| crystal | system | functional | remark | result |
|---|---|---|---|---|
| subsurface N_i beneath Al/Ru-terminated RuAl(110) | 1.3 N atoms/nm², most stable site 2.15 to 4.3 Å deep | RPBE on rescaled rev-vdW-DF2 geometries | the same calculation in rev-vdW-DF2 missed its lab check on pure metals | incorporation energy of N with μ_N = E(NH3) − 3/2 E(H2) (gas-phase molecules, negative when exothermic) 1.78 eV; relative energy vs. surface N 1.50 eV |
| subsurface interstitial Cl under the Ti(0001) surface | 1.9 Cl atoms/nm², most stable site up to 2.15 Å deep | BEEF-vdW on rescaled rev-vdW-DF2 geometries | the same calculation in rev-vdW-DF2 missed its lab check on pure metals; magnetic, but relaxed without spin | reaction energy for HCl(g) → Cl(absorbed) + ½ H2(g) (negative if exothermic) 0.67 eV; relative energy vs. surface Cl 3.39 eV |